crystal	space group	method	calculated band gap [eV]
Sc4Zr3O12	R-3	HSE	5.57